First-principles data

H2O + Zr(OH)3(OZrF3) → ZrF3(OH) + Zr(OH)4 (in water), undissociated molecules at 1 mol/L in pure water, no explicit solvent; ωB97M-V/SMD//B3LYP-D4 (remark: checked against only a few measurements); Gibbs energy of reaction at 25 °C 9.3 kJ/mol; electronic energy of reaction 39.8 kJ/mol
H3PO4 + SiH2(OH)(SiH3) → H2O + P(O)(OH)2(OSiH2SiH3) (in water), undissociated molecules at 1 mol/L in pure water, no explicit solvent; ωB97M-V/SMD//B3LYP-D4 (remark: checked against only a few measurements); Gibbs energy of reaction at 25 °C 2.4 kJ/mol; electronic energy of reaction -16.3 kJ/mol